Simulation summary

vdW-DF-cx gives a neutral rhodium-on-zinc antisite (Rh_Zn) in ZnRhCa [C2/m, no. 12] (36-atom supercell, referenced to the pure elements) (remark: doubtful: it includes the strain energy of another functional's geometry) a formation energy of 0.05 eV.
PBEsol gives Al substituting for Ta in Ta2GaC MAX phase [P63/mmc] (1 in 16) a lattice constant a of 3.087 Å, a lattice constant c of 13.52 Å, a mean distance from the doped site to its 3 nearest neighbours of 2.113 Å and a change in volume per atom of -0.422 %.
HSE06 gives substitutional titanium on the zirconium site (Ti_Zr) in ZrTl₂S₃ [P2₁/m, no. 11] (substituted fraction x = 1/4) a theoretical widest gap near the Fermi level of 1.263 eV and a theoretical gap between filled and empty levels of 1.263 eV.
HSE06 predicts that the (001) surface of KNO2 [P21/c] (13.4 Å film) has a theoretical smallest direct gap of 4.616 eV.